Q: What does DFT-r2SCAN give for the (111) surface plane of L12 Co$_3$V (6.0 Å thin film) (remark: doubtful)?
A: The E$_{surf}$ is 2.30 J/m².

Task: estimate the DFT-HSE06 result for the (100) surface plane of GdFeO3-type O$_3$VY (8.4 Å thin film).
Answer: VBM depth below vacuum 4.81 eV

Task: estimate the DFT (LDA) result for CrSeI [P21/m] (remark: doubtful).
Answer: average electron effective mass 1.12 m_e

Q: What does DFT-HSE06 give for LaMoN$_3$ [#11] (remark: doubtful)?
A: The harmonic mean of the directional hole effective masses is 1.474 m_e.

Q: What does SevenNet-0 (machine-learned potential) give for a neutral vacant Sn site (site 2 of 3) in AgBa$_2$Sn$_4$Zn$_3$ [#115] (30-atom cell, μ$_i$ = μ$_i$(pure element))?
A: The ΔE$_f$ is 0.75 eV.

Q: What does DFT-HSE06 give for the neutral Cu self-interstitial in CuNiSiSr [#187] (32-atom cell, μ$_i$ = μ$_i$(pure element)) (remark: doubtful: it includes the strain energy of another functional's geometry)?
A: The ΔE$_f$ is 1.29 eV.

Q: What does vdW-DF2 give for Zn substituting for Sn in Pt7Sn [Fm-3m] (1 in 4)?
A: The electronic density of states near the Fermi level (within about 0.4 eV) is 1.195 states/eV per atom.

Task: estimate the WC result for the (101) surface of Cu2SiSe4 [I-42m] (9.5 Å film).
Answer: electronic density of states near the Fermi level (within about 0.2 eV) 0.741 states/eV per atom

Q: What does DFT-r2SCAN give for Cl substituting for O (4-fold site) in CaBi2SnO6 [R3] (1 in 18)?
A: The average of the 4 shortest interatomic distances from the doping site is 2.892 Å and the ΔV/V (per-atom volumes) is 6.919 %.

Q: What does PET-OMAD-S (machine-learned potential) give for Ag$_2$Au$_5$Pd$_2$ [#12]?
A: The lowest optical phonon frequency at Γ (imaginary shown as negative) is 58.03 cm^-1.

Q: What does DFT-r2SCAN give for the (010) surface plane of Cl$_2$K [#12] (8.7 Å thin film)?
A: The calculated direct gap E$_g$,dir is 2.097 eV.

Task: estimate the DFT-HSE06 result for Mg-site Mn in Cu$_2$Mg [#194] (1 in every 12 substituted).
Answer: energy of substitution 0.31 eV

Q: What does DFT (LDA) give for TiSn3S7Se [Pm] (remark: doubtful: it includes the strain energy of another functional's geometry)?
A: The formation energy is -0.72 eV/atom.

Task: estimate the DFT-r2SCAN result for a (110) thin film of ordered SrMg$_{0.5}$Zn$_{0.5}$ (thickness of about 8 Å, with substitution of the outermost Mg by In).
Answer: WF 3.03 eV

Task: estimate the DFT-r2SCAN result for Ga-site Si (site 2 of 2) in ordered Sc$_{0.375}$In$_{0.375}$Ga$_{0.25}$N [#10] (1 in every 4 substituted) (remark: doubtful).
Answer: energy of substitution 0.50 eV

Q: What does DFT-HSE06 give for Hg-site Cd (site 1 of 2) in ordered Hg$_{0.75}$Zn$_{0.25}$Te [#121] (1 in every 12 substituted)?
A: The calculated maximum bandgap in the neighbourhood of the Fermi energy is 0.497 eV and the calculated ε(lowest unoccupied) − ε(highest occupied) is 0.497 eV.

Q: What does TM give for CaGe$_2$P$_2$ [#166] (remark: doubtful: it includes the strain energy of another functional's geometry)?
A: The formation energy is -0.46 eV/atom.

Task: estimate the DFT-r2SCAN result for a neutral vacant Pt site (4-fold site) in Pt$_4$SbSrZn [#2] (simulation box of 42 atoms).
Answer: electronic density of states near the Fermi level (within about 0.4 eV) 0.290 states/eV per atom

Q: What does DFT-r2SCAN give for the (001) surface of ThCrS3 [Pnma] (5.8 Å film) (remark: not the ground state)?
A: The EA is 3.97 eV.

Q: What does DFT-HSE06 give for AsCsH$_2$ [#8]?
A: The mean atomic volume is 28.2 Å^3/atom.

Q: What does DFT-HSE06 give for a neutral vacant Ca site (7-fold site) in Ca$_4$Cu [#2] (30-atom supercell, Cu-rich conditions) (remark: doubtful: it includes the strain energy of another functional's geometry)?
A: The ΔE$_f$ is 1.15 eV.

Q: What does r2SCAN+D3(BJ) give for AgGe$_2$PdPt$_4$ [#8]?
A: The electronic density of states near the Fermi level (within about 0.4 eV) is 0.332 states/eV per atom and the alloy formation enthalpy from the C2/m parent compounds Pt$_2$PdGe and Pt$_2$AgGe is 4.919 meV per atom.

Q: What does DFT-r2SCAN give for a neutral Ge vacancy (site 3 of 3) in Mo2Ge3 [C2/m] (30-atom cell)?
A: The mean outward NN displacement Δr around the defect is 0.098 Å and the maximum change in position of a host atom is 0.259 Å.

Q: What does mBEEF give for a neutral vacant Os site in Os$_2$Th [#227] (24-atom supercell, Os-rich conditions)?
A: The ΔE$_f$ is 1.88 eV.

Task: estimate the PBEsol+DMFT result for a neutral vacant Zn site in As$_2$Ba$_2$MnO$_2$Zn$_2$ [#139] (simulation box of 36 atoms).
Answer: max. long-lived d moment (PM state) 4.636 μB and instantaneous d-shell moment (maximum over sites) 4.674 μB

Q: What does DFT-HSE06 give for GaGePt$_2$Y [#129] (remark: doubtful: it includes the strain energy of another functional's geometry)?
A: The formation energy is -1.09 eV/atom.

Q: What does DFT-HSE06 give for a (111) thin film of Ru$_3$V (thickness of about 9 Å, with substitution of the outermost Ru by Zn)?
A: The calculated VBM–CBM gap is 0.00 eV.

Task: estimate the rVV10 result for a sheet of Ga2SnI6 [R3] (4 layers).
Answer: cleavage energy E$_{cl}$ 0.27 J/m²

Q: What does DFT-PBEsol give for N-site C (next to 3 Hf and 3 V) in Ga$_2$HfN$_2$V$_3$ [#156] (1 in every 8 substituted)?
A: The electronic density of states near the Fermi level (within about 0.4 eV) is 0.661 states/eV per atom, the spin polarisation near the Fermi level is 1.63 % and the largest local spin magnetic moment μ$_{spin}$ is 0.211 μB.

Q: What does optPBE-vdW give for the (311) surface plane of L12 FeNi$_3$ [#221] (4.2 Å thin film)?
A: The electronic density of states near the Fermi level (within about 0.2 eV) is 1.079 states/eV per atom, the spin polarisation near the Fermi level is -68.54 % and the largest local spin magnetic moment μ$_{spin}$ is 2.959 μB.

Task: estimate the SCAN+rVV10 result for the (101) surface plane of CuIr$_4$ [#87] (12.8 Å thin film) (remark: doubtful: it includes the strain energy of another functional's geometry).
Answer: E$_{surf}$ 3.36 J/m²

Task: estimate the DFT-HSE06 result for neutral In on the S site in InSSc$_3$ [#221] (40-atom cell, μ$_i$ = μ$_i$(pure element)) (remark: doubtful: it includes the strain energy of another functional's geometry).
Answer: ΔE$_f$ 6.69 eV